Simulation summary

| compound | space group | system | functional | result |
|---|---|---|---|---|
| Al3MnRh2 | P4/mmm, #123 | -0.75% isotropic strain within the (001) plane | r²SCAN | density of states within about 0.2 eV of the Fermi energy 0.264 states/eV per atom; spin polarization around the Fermi energy -2.51 %; maximum local spin moment 2.945 μ_B; E_strained − E_unstrained 1.202 meV/atom; average in-plane stress (σxx + σyy)/2 (tensile > 0) -1.931 GPa |
| Cl2Xe | I4/mmm, #139 | - | HSE06+D3 | lowest optical phonon frequency at Γ (imaginary shown as negative) 44.04 1/cm |
| Al3Cu2Rh | P-3m1, #164 | - | mBEEF | volume 12.9 Å³/atom |
| TiSnS4 | P3m1 | -2% biaxial strain in the (0001) plane | HSE06+D3(BJ) | calculated direct band gap 1.315 eV |
| Co4Rh | I4/m, #87 | -1% isotropic strain within the (001) plane | SevenNet-l3i5 (machine-learned potential) | E_strained − E_unstrained 1.030 meV/atom; average in-plane stress (σxx + σyy)/2 (tensile > 0) -1.512 GPa |
| RbK2H3 | Immm | - | PET-MAD-S 1.6 (machine-learned potential) | enthalpy of formation -0.21 eV per atom |
| C2Ta3V | Pm, #6 | - | N12 | enthalpy of formation -0.61 eV per atom |
| BaMo2O6Pb | Fm-3m, #225 | - | PET-OMat-S (machine-learned potential) | bulk elastic modulus 153 GPa |
| Au3Fe | Pmmn, #59 | keeping the TaAu3 lattice | GGA-PBEsol | calculated bandgap 0.00 eV |
| BiO2 | C2/c, #15 | ε_[001] = +1%, uniaxial | GGA-PBEsol | lowest optical phonon frequency at Γ (imaginary shown as negative) 51.34 1/cm; direction-averaged optical dielectric constant 7.378; n_avg (long-wavelength limit, mean over directions) 2.716 |
| Mn2SnS4 | Cmmm | +0.75% shear strain between [010] and [100] | HSE | mean nearest-neighbour (NN) spacing 2.564 Å; smallest first-neighbour distance of tin 2.537 Å; maximum first-shell bond length around tin 2.556 Å |
| La3S3Se2TeTl3 | Cm, #8 | - | TM | calculated bandgap 1.64 eV |